Arsenic substituting for selenium (As_{Se}) in CuGaSiSe4 (I-4, no. 82) was studied in the study of a defect (r2SCAN, against HSE06's band edges), where its dopant E_form (mid-gap Fermi level) equals 0.62 eV.
Within evGW0, NaLi5O3 (P4/nmm) is found to have a calculated band gap of 7.96 eV.
Within r2SCAN meta-GGA, the (10-12) surface of YZr2NbSnC3 (P63mc) is found to have a surface energy γ of 1.88 J/m2.
Ba2HfOsO6 (Fm-3m, no. 225) was studied in DFT (PBEsol), where its magnetic moment equals 0.20 μB per atom.
ordered In0.5Ga0.5Te (R3m, no. 160) was studied in r2SCAN+rVV10, where its magnetic moment equals 0.00 μB per atom.
Within r2SCAN meta-GGA, WAl (P4/nmm, no. 129) is found to have a magnetic moment of 0.00 μB per atom.
Within HSE06 hybrid DFT, Ca2OTe (P4/nmm, no. 129) is found to have a calculated direct band gap of 2.77 eV and a calculated electronic band gap E_g with SOC included of 2.55 eV.
NaCu6O8 (Fm-3m, no. 225) was studied in r2SCAN+U, where its maximum local moment m_max equals 0.39 μB, its saturation magnetisation μ_0M_s equals 0.19 T, its magnitude of the spin polarization at the Fermi level equals 100 % and its E(lowest non-FM order) − E(FM) equals 17 meV per magnetic atom.